DFT results

When the cadmium tin telluride Cd4SnTe5 (space group I4/mmm, no. 139) is calculated with PET-OMat-S (machine-learned potential), the heat of formation is -0.3 eV atom⁻¹.
We ran hybrid DFT (HSE06) on ordered Ga0.5Al0.5N (space group Pmn2_1, no. 31) (-1.5% biaxial strain parallel to (001)) and found that its calculated direct gap E_g,dir is 4.354 eV.
We ran rev-vdW-DF2 on Hf5Sc3In intermetallic (space group Fmm2, no. 42) and found that its density of states N(E) averaged over approximately E_F ± 0.4 eV is 1.244 states/eV per atom.
When the zinc gallium oxide Zn3Ga2O6 (space group R3m, no. 160) is calculated with DFT (r2SCAN), the cell parameter a is 3.185 angstrom, the lattice parameter c is 41.49 angstrom, the density is 5.898 g cm⁻³ and the ⟨d_NN⟩ is 1.949 angstrom.